{"compound": "In7P3Sb4", "space_group": "Imm2", "method": "PBE", "volume [Å³ per atom]": 31.9}
{"compound": "SnSi5", "space_group": "Imm2", "method": "PET-OMat-S (machine-learned potential)", "bulk modulus [GPa]": 75}